First-principles data

Task: estimate the r²SCAN result for BiGaO3 (C2/m) (remark: doubtful: it includes the strain energy of another functional's geometry).
Answer: E_form -1.5 eV per atom